First-principles data

Within r2SCAN+rVV10, OsBaO4I (C2/m, #12) is found to have an electron mass parallel to the b-axis of 6.0 mₑ, an out-of-plane (⊥ ab) electron effective mass m* of 7.9 mₑ and an electron effective mass along a of 13 mₑ.